When CsScTe2 (space group I4/mcm) is calculated with an optimally tuned hybrid (PBE-based, with a spin-orbit correction), the offset of the lowest direct gap above the band gap, calculated with the optimally tuned hybrid is 0.00 eV. When RuIn15Sb16 (space group I-4m2) is calculated with r²SCAN+rVV10, the magnetic moment is 0.00 μB/atom. We ran r²SCAN on Nb6AlBi (space group Pmma) and found that its volume per atom is 19.7 Å³ per atom. When HgCdIn4Se8 (space group F-43m) is calculated with HSE, the calculated bandgap energy is 0.66 eV.